Computed values

SiHI₂ on CH₃-precovered (4.8 nm⁻²) Si-terminated tetragonal WSi₂(112), 1.24 nm² surface supercell
functional: rev-vdW-DF2
remark: the surface itself rearranges; the layer rearranges into a higher form than its reference, and a lower one may exist
shortest adsorbate-to-substrate Si–W bond distance: 2.56 Å
shortest bond from adsorbate Si to surface Si: 2.74 Å
d_max(I-Si) within the adsorbate: 2.55 Å
intramolecular Si–H bond length of the adsorbed species: 1.51 Å